crystal & space group & system & functional & remark & result \\
\hline
SrLaAg2Ga2 & P-3m1 & +2.4% uniaxial strain along [11-20] & vdW-DF-C09 & doubtful & E_strain 3.202 meV per atom \\
AuKRbP & P21/m, monoclinic & - & PET-OMAD-S (machine-learned potential) & without LO-TO splitting & top zone-centre optical mode 311 cm-1 \\
Na3AgCl3Br & Pm-3m & - & r²SCAN & - & static relative permittivity 8.0 \\
InLa2SrN & P4/mmm, tetragonal & - & r²SCAN & - & E_f -0.93 eV/atom \\